Computed values

silicon monotelluride (space group Cmc2₁) by r²SCAN+rVV10 => maximum electromechanical coupling coefficient k_t² 1.2 %, piezoelectric charge coefficient d33 along the direction of its maximum 8.39 pC/N, e33,max 0.40 C/m2, largest thin-film transverse piezoelectric coefficient e31,f 0.29 C/m2, g33,max 63.1 mV m/N, max. harvester FoM e31,f²/ε 0.9 GPa
betaII-lithium zinc silicate by DFT (r2SCAN) => maximum electromechanical coupling coefficient k_t² 6.1 %, piezoelectric charge coefficient d33 along the direction of its maximum 6.6 pC/N, e33,max 0.84 C/m2, largest thin-film transverse piezoelectric coefficient e31,f 0.75 C/m2, g33,max 96.5 mV m/N, max. harvester FoM e31,f²/ε 8.8 GPa
TlCr(SO4)2 (space group C2/m) by a symmetry test for piezoelectricity => maximum electromechanical coupling coefficient k_t² 0.0 %, piezoelectric charge coefficient d33 along the direction of its maximum 0.0 pC/N, magnitude of the longitudinal piezoelectric coefficient d33 along c 0.0 pC/N, e33,max 0.00 C/m2, largest thin-film transverse piezoelectric coefficient e31,f 0.00 C/m2, g33,max 0.0 mV m/N
hexagonal zinc telluride (space group P6₃mc) by r²SCAN+rVV10 => maximum electromechanical coupling coefficient k_t² 0.1 %, piezoelectric charge coefficient d33 along the direction of its maximum 1.0 pC/N, e33,max 0.10 C/m2, largest thin-film transverse piezoelectric coefficient e31,f 0.02 C/m2, g33,max 11.4 mV m/N, max. harvester FoM e31,f²/ε 0.0 GPa
magnesium mercury sulfide (Mg₂HgS₃) (space group Fdd2) by r²SCAN+rVV10 => maximum electromechanical coupling coefficient k_t² 2.7 %, piezoelectric charge coefficient d33 along the direction of its maximum 8.6 pC/N, e33,max 0.47 C/m2, largest thin-film transverse piezoelectric coefficient e31,f 0.44 C/m2, g33,max 99.3 mV m/N, max. harvester FoM e31,f²/ε 2.3 GPa
Cu₂ZnSiSe₂S₂ (space group Pmn2₁) by DFT (r2SCAN) => maximum electromechanical coupling coefficient k_t² 0.3 %, piezoelectric charge coefficient d33 along the direction of its maximum 1.6 pC/N, e33,max 0.20 C/m2, largest thin-film transverse piezoelectric coefficient e31,f 0.09 C/m2, g33,max 17.6 mV m/N, max. harvester FoM e31,f²/ε 0.1 GPa
Ca2FeO3Br (space group P4/nmm) by a symmetry test for piezoelectricity => maximum electromechanical coupling coefficient k_t² 0.0 %, piezoelectric charge coefficient d33 along the direction of its maximum 0.0 pC/N, magnitude of the longitudinal piezoelectric coefficient d33 along c 0.0 pC/N, e33,max 0.00 C/m2, largest thin-film transverse piezoelectric coefficient e31,f 0.00 C/m2, g33,max 0.0 mV m/N
Li2ZnSnS4 (space group Pmn21) by DFT (r2SCAN) => maximum electromechanical coupling coefficient k_t² 1.3 %, piezoelectric charge coefficient d33 along the direction of its maximum 4.9 pC/N, e33,max 0.27 C/m2, largest thin-film transverse piezoelectric coefficient e31,f 0.27 C/m2, g33,max 69.5 mV m/N, max. harvester FoM e31,f²/ε 1.1 GPa
BaSb2O(BO3)2 (space group Pnma) by a symmetry test for piezoelectricity => maximum electromechanical coupling coefficient k_t² 0.0 %, piezoelectric charge coefficient d33 along the direction of its maximum 0.0 pC/N, magnitude of the longitudinal piezoelectric coefficient d33 along c 0.0 pC/N, e33,max 0.00 C/m2, largest thin-film transverse piezoelectric coefficient e31,f 0.00 C/m2, g33,max 0.0 mV m/N
Li₂Al₂CrSbO₈ (space group Cm) by r²SCAN+U, with HSE06's ε∞ => maximum electromechanical coupling coefficient k_t² 0.3 %, g33,max 16.1 mV m/N, max. harvester FoM e31,f²/ε 1.3 GPa, maximum thickness-shear mode (TSM) coupling k² 0.9 %
Sr₂CoSi₂O₇ (space group P4̄2₁m) by r²SCAN+U, with HSE06's ε∞ => maximum electromechanical coupling coefficient k_t² 0.0 %, g33,max 0.8 mV m/N, max. harvester FoM e31,f²/ε 0.2 GPa, maximum thickness-shear mode (TSM) coupling k² 0.1 %
Mg4Te3Se (space group P-4m2) by r²SCAN+rVV10 => maximum electromechanical coupling coefficient k_t² 0.9 %, piezoelectric charge coefficient d33 along the direction of its maximum 5.1 pC/N, e33,max 0.20 C/m2, largest thin-film transverse piezoelectric coefficient e31,f 0.19 C/m2, g33,max 78.1 mV m/N, max. harvester FoM e31,f²/ε 0.6 GPa
Al₄GeS₇ (space group Pmn2₁) by DFT (r2SCAN) => maximum electromechanical coupling coefficient k_t² 6.3 %, e33,max 0.47 C/m2, dh 7.8 pC/N, minimum principal piezoelectric strain coefficient for a field along the polar axis -2.7 pC/N
gadolinium yttrium oxide (Gd₅Y₃O₁₂) (space group I2₁2₁2₁) by r²SCAN, with HSE06's ε∞ => maximum electromechanical coupling coefficient k_t² 0.0 %, g33,max 0.1 mV m/N, max. harvester FoM e31,f²/ε 0.0 GPa, maximum thickness-shear mode (TSM) coupling k² 0.0 %
bismuth iron gallium oxide (Bi₂FeGaO₆) (space group P1) by r²SCAN+U, with HSE06's ε∞ => maximum electromechanical coupling coefficient k_t² 25.2 %, g33,max 164.8 mV m/N, max. harvester FoM e31,f²/ε 26.8 GPa, maximum thickness-shear mode (TSM) coupling k² 37.9 %
ordered Mg₀.₁₂₅Zn₀.₈₇₅O (space group P3m1) by r²SCAN+rVV10 => maximum electromechanical coupling coefficient k_t² 9.9 %, piezoelectric charge coefficient d33 along the direction of its maximum 13.4 pC/N, e33,max 1.36 C/m2, largest thin-film transverse piezoelectric coefficient e31,f 1.40 C/m2, g33,max 126.9 mV m/N, max. harvester FoM e31,f²/ε 22.6 GPa
Ca4FeAl5Si6O24(OH)2 (space group Pm) by r²SCAN+U, with HSE06's ε∞ => maximum electromechanical coupling coefficient k_t² 0.3 %, g33,max 21.9 mV m/N, max. harvester FoM e31,f²/ε 0.9 GPa, maximum thickness-shear mode (TSM) coupling k² 1.0 %
ScB₃O₆ (space group C2) by DFT (r2SCAN) => maximum electromechanical coupling coefficient k_t² 11.6 %, e33,max 1.05 C/m2, largest thin-film transverse piezoelectric coefficient e31,f 1.24 C/m2, g33,max 359.1 mV m/N, dh 18.8 pC/N
Ag₂MnGeSe₄ (space group I4̄) by r²SCAN, with PBEsol+U's ε∞ => maximum electromechanical coupling coefficient k_t² 0.7 %, g33,max 61.6 mV m/N, max. harvester FoM e31,f²/ε 1.0 GPa
cadmium beryllium sulfide (Cd₃BeS₄) (space group I4̄2m) by DFT (r2SCAN) => maximum electromechanical coupling coefficient k_t² 0.9 %, piezoelectric charge coefficient d33 along the direction of its maximum 4.2 pC/N, e33,max 0.28 C/m2, largest thin-film transverse piezoelectric coefficient e31,f 0.27 C/m2, g33,max 51.0 mV m/N, max. harvester FoM e31,f²/ε 0.9 GPa